Within r2SCAN+rVV10, SiMe3Cl adsorbed on Mo(110), with half a layer of O in threefold hollows (2×1) (non-dissociative adsorption, θ = 0.89 nm⁻²) (remark: at best metastable, as a reacted form is lower in r2SCAN+rVV10) is found to have a d_min(Cl_ads-Mo_surf) of 2.81 Å, a largest Si-Cl bond length change, adsorbed minus free molecule of 0.068 Å and a largest Si-C bond length change, adsorbed minus free molecule of -0.011 Å.
the gas-phase dissociative ionization e⁻ + CoMe(CO) → Co(CO)⁺ + CH3 + 2 e⁻ was studied in PBE0-D3(BJ)//ωB97X-D3(BJ) (remark: not checked against measurements), where its thermodynamic threshold energy at 0 K equals 9.59 eV.